ordered SnS0.5Se0.5 (Amm2, No. 38) / rev-vdW-DF2 / maximum first-shell Sn–neighbour separation r_max: 2.976 Å
TaTiCa2O6 (P4/mmm, No. 123) / DFT-PBEsol / atomic volume: 12 A^3/atom
Ti2NiCoO6 (R3, No. 146), under uniaxial strain of +1.5% in the [0001] direction, other dimensions fixed / DFT-PBEsol / average distance from each atom to its closest neighbor: 1.909 Å / shortest center-to-vertex distance in the Ti coordination polyhedron: 1.876 Å / maximum first-shell Ti–neighbour separation r_max: 2.105 Å
PtAgCuAl (Pmmm), -1% uniaxial strain along [010] / MACE-MPA-0 (machine-learned potential) / atomic volume: 15 A^3/atom
Ga (Cmce), +2.4% uniaxial strain along [010] / DFT-PBEsol / D(E) averaged from about 0.2 eV below to about 0.2 eV above E_F: 0.203 states/eV per atom / applied uniaxial stress (σ > 0 for tension): 2.700 GPa
VHfB2 (Pmn21, No. 31) / PET-OMAD-S (machine-learned potential) / atomic volume: 11 A^3/atom
Ga2BAsSb2 (I-4m2, No. 119) / DFT-PBEsol (remark: doubtful: the k-mesh, or the interpolation on it, may be too coarse) / D(E) averaged from about 0.2 eV below to about 0.2 eV above E_F: 0.342 states/eV per atom
CdIn2SiO6 (P4/mmm) / DFT (LDA) / atomic volume: 11 A^3/atom